DFT results

Calculations on monoclinic Pt3Si with r²SCAN+SOC yield a density of states within about 0.2 eV of the Fermi level of 0.177 states/eV per atom.
Calculations on a B atom occupying a C lattice site (BC) in HfW2C2 (space group R-3m) (site fraction 1/14) with r²SCAN yield a lattice constant a of 3.100 Å, a lattice constant c of 22.32 Å, a mean distance from the doped site to its 6 nearest neighbours of 2.234 Å and a change in volume per atom of 0.420 %.